First-principles data

Compound	Space group	Case	Theory	Remark	Surface energy [J/m²]
ordered TaW$_{0.5}$Mo$_{0.5}$N$_{2}$(010) surface	#8	6.1 Å film	BLYP	doubtful: it includes the strain energy of another functional's geometry	0.77
LuCuNI(11$\bar{2}$0) surface	#156	3.7 Å film	GGA-PBEsol	-	0.64
WRu(11$\bar{2}$0) surface	#166	5.5 Å film	PET-OMat-S (machine-learned potential)	-	2.63
zinc-blende cadmium(II) telluride(110) surface	#216	9.3 Å film	GGA-PBEsol	-	0.27